Simulation summary

Cs2KCd2Br7 [I4/mmm]
functional: r2SCAN+rVV10
minimum Cd–Br interatomic distance: 2.70 Å
minimum Cs–Br interatomic distance: 3.58 Å
minimum K–Br interatomic distance: 3.73 Å

orthorhombic LaSi3 [Cmcm, orthorhombic]
functional: DFT (r2SCAN)
nearest-neighbour Si–Si distance: 2.33 Å
minimum La–Si interatomic distance: 3.08 Å

orthorhombic La3Zn3Ga2 [Cmcm, orthorhombic]
functional: DFT (r2SCAN)
elastic constant C11: 104 GPa
elastic constant C12: 43.1 GPa
elastic constant C13: 32.2 GPa
elastic constant C22: 89.9 GPa
elastic constant C23: 23.8 GPa
elastic constant C33: 97.0 GPa

Sr2SmCu2GaO7 [Ima2]
functional: DFT (r2SCAN)
remark: 4f levels left out; 4f moments left out
slope of Eg versus pressure: 2.2 meV/GPa
calculated slope of Eg versus the natural logarithm of volume: -0.28 eV
calculated rate of change of the minimum vertical gap with the natural logarithm of volume: -0.55 eV
logarithmic derivative of the magnetic moment with respect to volume: 0.18
bulk modulus (K): 126 GPa

rhombohedral Tl2BaCr2O8 [R-3m, rhombohedral]
functional: DFT (r2SCAN)
minimum Cr–O interatomic distance: 1.64 Å
minimum Ba–O interatomic distance: 2.74 Å
minimum Tl–O interatomic distance: 2.85 Å

monoclinic LiPbVO4 [P2_1/m, monoclinic]
functional: r2SCAN+rVV10
formation energy from the elements: -2.24 eV per atom

hexagonal NbIrIn [P-62m, hexagonal]
functional: DFT (r2SCAN)
atomic volume: 17.2 A^3/atom

RaW(PO4)2 [C2/m]
functional: hybrid DFT (HSE06)
max abs(m) in W atomic spheres: 0.91 Bohr magnetons